Computed values

| Formula | Case | Method | Remark | Segregation energy from the film's middle (negative if favorable) [eV per Mg] |
|---|---|---|---|---|
| freestanding HfO₂ membrane with (001) faces and 6 cation layers, derived from the polar oIII polymorph (Pca2_1) | P along [001], 1×2 supercell, 2 each of OH⁻ on the (+) polar surface and H⁺ on the (−) polar surface, Hf-site doping with 1 Mg plus 1 O vacancy per 52 Å² supercell, Mg in cation layer 1 counted from the (−) surface | r2SCAN+rVV10 | this method missed its lab check; the doped film is only metastable with the dopants in the middle | -1.120 |